Computed values

Calculations on a FeRuGa6(021) slab (Cmmm) (without spin polarization) with DFT (r2SCAN) yield a γ_surf of 1.33 J m⁻².

With DFT (r2SCAN), we obtain for the (0001) surface of GaAlO3 (R-3) a γ_surf of 1.25 J m⁻².

Calculations on a Co2FeSi(110) slab (Cmcm) with DFT (r2SCAN) yield a γ_surf of 2.20 J m⁻².

Calculations on a Ho3Ga5(130) slab (Cmcm) with DFT (r2SCAN) yield a γ_surf of 1.25 J m⁻².